Calculated properties

compound & symmetry & case & theory & volume [Å³/atom] \\
\hline
lead zinc telluride PbZnTe2 & P6_3mc, No. 186 & - & rVV10 & 34.3 \\
ordered GaP0.5As0.5 & Pmn2_1, No. 31 & - & PBE+D3(BJ) & 21.9 \\
CuNaI2O6 & Pc, No. 7 & - & MACE-MPA-0 (machine-learned potential) & 19.1 \\
InGaAl2Sb4 & P1 & P1 order with 50% unlike pairs & r²SCAN & 30.7 \\